[r²SCAN] Ta4RhCo(101) surface (P4/mcc), film 7.8 angstroms in thickness: specific surface energy = 2.81 J/m^2